DFT results

Q: What does r2SCAN+rVV10 with spin–orbit coupling give for an isolated Ti adatom on a freestanding 2H-phase WSe2 monolayer biaxially stretched by 4% (remark: depends on the cell's size; the same atoms are lower as another defect; such values missed their lab check)?
A: The acceptor ionization energy (0/-) is 1.17 eV, the trap depth Ec − Et (0/-) is -0.20 eV and the defect level ε(0/-1) with respect to the vacuum level is -4.10 eV.

Q: What does r2SCAN+rVV10 with HSE06 band edges give for substitutional vanadium on the Zn site in tetragonal MgZnSe2 (#115) (chemically ordered alloy) (remark: less sure for a partly filled d or f shell; the host's gap may be too narrow; this method missed its lab check)?
A: The trap level Et − Ev (+/0) is 1.70 eV and the donor ionization energy (+/0) is 1.25 eV.

Task: estimate the DD-PBE0 on r2SCAN geometries result for interstitial Pt in a-SiN:H with 20 at.% H (lowest-energy site per supercell, averaged over supercells) (remark: not checked against measurements; the glass is a bond-switching model; charge or spin leaves the guest in some cells; this method may prefer other sites).
Answer: trap level Et − Ev (2+/0) 1.57 eV

Task: estimate the DD-r2SCAN result for substitutional Mo on the Al site in α-aluminum(III) oxide (#167) (μ_tot(q = +3) = 0 μB, μ_tot(q = +2) = 1 μB).
Answer: trap level Et − Ev (3+/2+) 2.13 eV and trap depth Ec − Et (3+/2+) 8.02 eV

Q: What does HSE06 give for interstitial W in monoclinic BiSbTe3 (#10) (chemically ordered alloy) (remark: an unsure finite-size correction; a lower state may be missing; spin-orbit coupling matters here, and is left out; less sure for a partly filled d or f shell; this method missed its lab check)?
A: The trap level Et − Ev (3+/2+) is 0.40 eV, the trap depth Ec − Et (3+/2+) is 0.24 eV, the trap level Et − Ev (2+/0) is 0.46 eV and the trap depth Ec − Et (2+/0) is 0.18 eV.

Q: What does DD-r2SCAN give for substitutional Ni on the Hf site in tetragonal hafnium(IV) silicate (HfSiO4) (#141) (μ_tot(q = +1) = 3 μB, μ_tot(q = 0) = 2 μB)?
A: The trap level Et − Ev (+/0) is 1.39 eV and the donor ionization energy (+/0) is 7.19 eV.

Q: What does HISS give for substitutional Ti on the In site next to an O vacancy in bixbyite diindium trioxide (#206) (6-fold O-coordinated In site, mean distance 2.19 Å, total magnetic moment 1 μB for q = +2 and 0 μB for q = +1, metastable configuration for q = +1) (remark: a lower state was found; one charge is never the lowest (negative U); the pair isn't bound at some charges; this method missed its lab check)?
A: The trap level Et − Ev (2+/+) is 3.18 eV and the trap depth Ec − Et (2+/+) is 0.36 eV.

Task: estimate the r²SCAN result for substitutional La on the Hf site next to substitutional S on the O site in monoclinic hafnium(IV) oxide (#14) (lowest-energy structure taken separately for each charge) (remark: not checked against measurements).
Answer: trap level Et − Ev (+/-) 1.51 eV, shift per unit pressure of the (+1/-1) defect level measured from the valence band edge, ET − EV -8 meV/GPa and pressure derivative of the (+1/-1) level depth below the conduction-band minimum 14 meV/GPa

Q: What does r²SCAN give for substitutional B on the C site next to substitutional S on the C site in 4H-carborundum (#186) (lowest-energy structure taken separately for each charge) (remark: not checked against measurements)?
A: The acceptor ionization energy (0/-) is 2.57 eV, the shift per unit pressure of the (0/-1) defect level measured from the valence band edge, ET − EV is 6 meV/GPa and the pressure derivative of the (0/-1) level depth below the conduction-band minimum is -4 meV/GPa.

Task: estimate the DD-RSH-CAM result for interstitial As in Mg3CdTe4 (P-43m) (an ordered alloy) (remark: a lower state may be missing; the guest may have taken a host atom's site; spin-orbit coupling matters here, and is left out; this method missed its lab check).
Answer: trap level Et − Ev (3+/+) 0.69 eV and trap depth Ec − Et (3+/+) 2.67 eV

Q: What does HSE06 on r2SCAN geometries give for interstitial Be in a-SiN:H with 20 at.% H (lowest-energy site per supercell, averaged over supercells) (remark: not checked against measurements; the glass is a bond-switching model; the guest binds to a flaw of the glass in some cells)?
A: The trap level Et − Ev (2+/0) is 1.76 eV.

Task: estimate the r²SCAN result for O interstitial defect in a low-density amorphous InGaZnO4 network (5.24 g cm⁻³) (at a site where it rests at charge 0 as a peroxide ion, with O bonded to Ga at 1.91 Å, Ga at 1.95 Å, and O bonded to In at 2.17 Å) (remark: a learned potential made the glass; not checked against measurements, and a related check on crystals missed; one site in one model).
Answer: trap level Et − Ev (0/2-) 0.56 eV

Task: estimate the rev-vdW-DF2 result for an adatom of Cl on the S face on free-standing monolayer WSSe (Janus 2H) (remark: such values missed their lab check).
Answer: trap level Et − Ev (+/0) 0.09 eV, donor ionization energy (+/0) 1.65 eV, defect level ε(+1/0) with respect to the vacuum level -5.55 eV, acceptor ionization energy (0/-) 1.01 eV, trap depth Ec − Et (0/-) 0.74 eV and defect level ε(0/-1) with respect to the vacuum level -4.63 eV

Task: estimate the r2SCAN with HSE06 band edges result for substitutional N on the O site in rhombohedral barium metatitanate (remark: the host's gap is unsure; this method missed its lab check).
Answer: trap level Et − Ev (4+/3+) 1.08 eV, trap depth Ec − Et (4+/3+) 2.88 eV, trap level Et − Ev (3+/+) 1.49 eV and trap depth Ec − Et (3+/+) 2.47 eV

Task: estimate the HSE06 result for substitutional Sc on the Si site in orthorhombic silicon carbodiimide nitride (Si2CN4) (#41) (remark: less sure for a partly filled d or f shell; the host's gap may be too narrow; not checked against measurements).
Answer: acceptor ionization energy (0/-) 0.64 eV and trap depth Ec − Et (0/-) 5.14 eV

Q: What does DD-RSH-CAM give for Ba on Sb's site in stibnite Sb2S3 (Pnma) (on the 4c site with 6 S neighbours at a mean 2.84 Å) (remark: this method missed its lab check)?
A: The trap level Et − Ev (+/-) is 0.48 eV and the trap depth Ec − Et (+/-) is 1.33 eV.

Q: What does DD-RSH-CAM give for substitutional In on the Ge site in rutile germanium(IV) oxide (#136) (remark: a charge may not be stable; the host's gap may be too wide; this method missed its lab check)?
A: The trap level Et − Ev (+/0) is 1.17 eV and the donor ionization energy (+/0) is 4.02 eV.

Q: What does r2SCAN+rVV10 give for vanadium on Mo's site in free-standing monolayer MoSi2N4 (remark: such values missed their lab check)?
A: The acceptor ionization energy (0/-) is 0.52 eV, the trap depth Ec − Et (0/-) is 1.38 eV and the defect level ε(0/-1) with respect to the vacuum level is -4.95 eV.

Q: What does dielectric-dependent range-separated hybrid r2SCAN give for Fe adatom on free-standing monolayer 2H-MoTe2 (remark: the defect holds the carrier little better than the perfect sheet does; the same atoms are lower as another defect; a charge is only barely stable; such values missed their lab check)?
A: The acceptor ionization energy (0/-) is 1.79 eV, the trap depth Ec − Et (0/-) is 0.11 eV and the defect level ε(0/-1) with respect to the vacuum level is -3.61 eV.

Q: What does DD-RSH-CAM give for interstitial Fe in zinc-blende ZnS (remark: a lower state may be missing; less sure for a partly filled d or f shell; a charge may not be stable; this method missed its lab check)?
A: The trap level Et − Ev (3+/2+) is 0.06 eV and the trap depth Ec − Et (3+/2+) is 4.04 eV.

Q: What does DD-RSH-CAM give for interstitial Ta in Y3Al5O12 garnet (remark: a lower state may be missing; spin-orbit coupling matters here, and is left out; less sure for a partly filled d or f shell; the host's gap may be too wide; this method missed its lab check)?
A: The trap level Et − Ev (+/0) is 6.86 eV, the donor ionization energy (+/0) is 1.22 eV, the acceptor ionization energy (0/-) is 7.57 eV and the trap depth Ec − Et (0/-) is 0.51 eV.

Q: What does HSE06 give for substitutional Re on the Al site in cubic Ga3AlP4 (#215) (chemically ordered alloy) (remark: spin-orbit coupling matters here, and is left out; less sure for a partly filled d or f shell)?
A: The trap level Et − Ev (+/0) is 0.53 eV, the donor ionization energy (+/0) is 1.76 eV, the acceptor ionization energy (0/-) is 1.89 eV and the trap depth Ec − Et (0/-) is 0.39 eV.

Task: estimate the HISS result for substitutional Hf on the Ga site next to a Ga vacancy in monoclinic gallium sesquioxide (first Ga site 4-coordinate by O, mean 1.84 Å, second Ga site 4-coordinate by O, mean 1.84 Å, spin-only moments 2 μB (charge +2) and 1 μB (charge +1)) (remark: one charge is never the lowest (negative U); the pair isn't bound at some charges; this method missed its lab check).
Answer: trap level Et − Ev (2+/+) 1.82 eV and trap depth Ec − Et (2+/+) 3.57 eV

Q: What does DD-RSH-CAM give for substitutional Fe on the Al site in tetragonal Al2SbAs (#115) (chemically ordered alloy) (remark: spin-orbit coupling matters here, and is left out; may be too deep; less sure for a partly filled d or f shell; this method missed its lab check)?
A: The acceptor ionization energy (0/-) is 0.46 eV and the trap depth Ec − Et (0/-) is 0.97 eV.

Task: estimate the r²SCAN result for a Ga-on-As antisite next to substitutional S on the As site in gallium monoarsenide (GaAs) (lowest-energy structure taken separately for each charge) (remark: the spin is unsure).
Answer: trap level Et − Ev (+/0) 0.07 eV, shift per unit pressure of the (+1/0) defect level measured from the valence band edge, ET − EV -5 meV/GPa and pressure derivative of the (+1/0) level depth below the conduction-band minimum 116 meV/GPa

Task: estimate the r2SCAN with HSE06 band edges + a hydrogenic model with r2SCAN's band mass result for substitutional C on the P site in tetragonal InAlP2 (#115) (remark: this method missed its lab check).
Answer: acceptor ionization energy (0/-) 0.06 eV and trap depth Ec − Et (0/-) 2.21 eV

Q: What does r²SCAN give for a P vacancy in gallium monophosphide (GaP) (μ_tot(q = 0) = 1 μB, μ_tot(q = -1) = 0 μB) (remark: one charge is never the lowest (negative U); this method missed its lab check)?
A: The acceptor ionization energy (0/-) is 0.80 eV and the trap depth Ec − Et (0/-) is 1.05 eV.

Task: estimate the DD-RSH-CAM result for substitutional Ag on the Li site in ferroelectric lithium metatantalate (#161) (remark: less sure for a partly filled d or f shell; a charge may not be stable).
Answer: trap level Et − Ev (2+/+) 2.10 eV, trap depth Ec − Et (2+/+) 4.45 eV, trap level Et − Ev (+/0) 2.25 eV and donor ionization energy (+/0) 4.29 eV

Task: estimate the HSE06 result for substitutional Ni on the Zn site in orthorhombic MgZnO2 (#26) (chemically ordered alloy) (remark: less sure for a partly filled d or f shell; the host's gap may be too narrow; this method missed its lab check).
Answer: trap level Et − Ev (+/0) 1.48 eV and donor ionization energy (+/0) 2.39 eV

Task: estimate the r²SCAN result for substitutional Li on the Be site next to an O vacancy in wurtzite beryllium monoxide (#186) (lowest-energy structure taken separately for each charge) (remark: not checked against measurements).
Answer: trap level Et − Ev (+/0) 3.69 eV, shift per unit pressure of the (+1/0) defect level measured from the valence band edge, ET − EV -18 meV/GPa and pressure derivative of the (+1/0) level depth below the conduction-band minimum 68 meV/GPa

Q: What does HSE06 give for substitutional K on the Sc site in monoclinic ScAl7N8 (#8) (chemically ordered alloy) (remark: the host's gap may be too narrow)?
A: The trap level Et − Ev (-/2-) is 2.43 eV and the trap depth Ec − Et (-/2-) is 2.91 eV.

Q: What does HSE06 give for interstitial Cl in rock-salt lead monoselenide (remark: a lower state may be missing; the guest may have taken a host atom's site; spin-orbit coupling matters here, and is left out; this method missed its lab check)?
A: The trap level Et − Ev (+/-) is 0.34 eV and the trap depth Ec − Et (+/-) is 0.38 eV.